Computed values

crystal & space group & system & method & remark & result \\
\hline
BaSrZr2O6 & Amm2 & - & LDA & doubtful: the result may have an error that comes from the set-up or the analysis & electron band mass 0.50 m_0 \\
ordered In$_{0.4}$Ga$_{0.4}$Al$_{0.2}$P & R3m & P = 0.5 GPa & PBE & - & relative volume variation -0.712 % \\
Ga$_5$BN$_4$Sb$_2$ & P3m1 & - & r²SCAN+rVV10 & - & density of states N(E) averaged over approximately E$_F$ ± 0.4 eV 0.116 states/eV per atom \\
anatase HfO$_2$ & - & (001)-plane biaxial strain: -0.5% & PBEsol & - & minimum optical phonon frequency ω$_{min}$ at the Γ point (imaginary modes negative) 117.5 1/cm \\
B2 AlPd & - & +1.6% uniaxial deformation along [110], cell otherwise fixed & PBE & - & calculated band-gap energy 0.0 eV \\
ScGaAl4N6 & P3m1 & - & SevenNet-0 (machine-learned potential) & - & G$_{Hill}$ 83.29 GPa; Young's modulus E in the Hill approximation 217.3 GPa; elastic stiffness constant C$_{11}$ 311.4 GPa; elastic stiffness constant C$_{12}$ 134.8 GPa; elastic stiffness constant C$_{13}$ 114.1 GPa; elastic stiffness constant C$_{33}$ 319.5 GPa \\
SnPbSSe & - & two-dimensional crystal, under an in-plane biaxial strain of +2.25% & r2SCAN & - & calculated band-gap energy 1.2 eV \\
alpha-LiAlO$_2$ & - & -1.5% uniaxial deformation along [0001], cell otherwise fixed & PBE & without LO-TO splitting & highest-frequency Γ mode without LO–TO splitting 706 1/cm \\
hexagonal-diamond Ge & - & (0001)-plane biaxial strain: +1.2% & LDA & - & minimum optical phonon frequency ω$_{min}$ at the Γ point (imaginary modes negative) 53.80 1/cm \\
WMoC & P3m1 & -1.5% [1$\bar{1}$00] uniaxial strain & WC & - & mean atomic volume 12 A^3/atom \\
Fe$_3$GaO$_6$ & R3 & - & PBE & - & largest local magnetic moment (spin contribution) 3.780 μ_B \\
PdCoSi$_4$ & P4/mmm & (001)-plane biaxial strain: +0.75% & PBEsol & without LO-TO splitting & highest-frequency Γ mode without LO–TO splitting 396 1/cm \\